HSE06 hybrid DFT predicts that interstitial H in amorphous InGaZnO4 of low density (4.75 g/cm³) (168-atom sample no. 4, Fermi level at the conduction band minimum, against ½H2) (remark: a learned potential made the glass; the activation energy is too high, to judge by measurements) has a sum of the lowest formation energy and the long-range migration barrier, charge +1 of 0.56 eV.